Calculated properties

Formula	Symmetry	Case	Functional	Remark	Result
uranyl metaborate	C2, monoclinic	ultrathin sheet, 2 ML	rVV10	-	ionization energy 8.2 eV
hexagonal YH3O3	P63/m, hexagonal	-	HSE06	-	calculated band gap 5.6 eV
Bi2Sr4Sb	I-42d, tetragonal	neutral Sr interstitial, supercell of 28 atoms	HSE06	-	density of states within about 0.4 eV of the Fermi level 0.450 states/eV per atom
NaAg2AlF6	R-3	Sr substituting for Na, 1 in 4	HSE06	-	calculated widest gap near the Fermi level 3.990 eV; calculated gap between filled and empty levels 0.000 eV
SrPtH4	Immm	(001) surface, 7.0 Å film	HSEsol	-	calculated band gap 3.0 eV
Zr2TaMoC4	P1	Nb substituting for Ta, 1 in 4	LDA	doubtful: the cells may differ in a second way, such as a distortion that only some of them made, so their differences needn't come from the stated change	density of states within about 0.4 eV of the Fermi level 0.346 states/eV per atom
AlK2H5	P4/mmm, tetragonal	Si-for-Al substitution, substitution level 1/4	LDA	doubtful	net spin moment of the cell 0.194 μB; largest spin moment on one atom 0.012 μB
InMn4Hf	F-43m, cubic	Zr-for-Hf substitution, substitution level 1/4	MACE-MPA-0 (machine-learned potential)	-	substitution energy 0.1 eV
Cu8Pt6CoFe	P-1, triclinic	-	HISS	-	calculated band gap 0.0 eV
TaV2N	C2/m	(010) surface, 4.4 Å film	PBEsol	-	surface energy 2.6 J/m2
NbTaTi2C4	Pmm2, orthorhombic	P-for-C substitution (site 4 of 4), substitution level 1/16	r2SCAN	-	lattice constant a 3.142 Å; lattice constant b 4.461 Å; lattice constant c 6.284 Å; mean distance from the doped site to its 6 nearest neighbours 2.375 Å; change in volume per atom 3.096 %
dicalcium aluminate	Ima2, orthorhombic	Sr-for-Ca substitution, substitution level 1/8	DD-r2SCANH	-	calculated widest gap near the Fermi level 6.841 eV; calculated gap between filled and empty levels 6.841 eV
ZrPbK2Te4	P2/m, monoclinic	-	PBEsol	-	calculated gap between filled and empty levels 0.183 eV
Lu2ZrO5	-	(001) film, about 11 Å thick (on the ordered crystal's own axes)	r2SCAN	-	electron affinity 1.1 eV
EuFCl	P4/nmm, tetragonal	(100) surface plane, slab thickness = 10.1 Å	PBEsol	-	electron affinity 1.6 eV
Ga3RhLa4	Pmm2, orthorhombic	Sc-for-La substitution (next to 7 Ga), substitution level 1/16	PBEsol	-	substitution energy 0.2 eV